Computed values

We ran DFT (PBEsol) on PtPdGe [I-4m2] and found that its near-Fermi-level density of states (DOS, window half-width ≈ 0.2 eV) is 0.276 states/eV per atom, its Fermi-surface average of v_F is 9.796 10⁵ m/s, its free-carrier plasma energy averaged over all directions is 6.787 eV, its in-plane Drude plasma frequency is 5.543 eV, its intraband plasma energy for polarisation parallel to the c axis is 8.761 eV and its product of resistivity and electron mean free path, averaged over directions is 11.26 10⁻¹⁶ Ω m².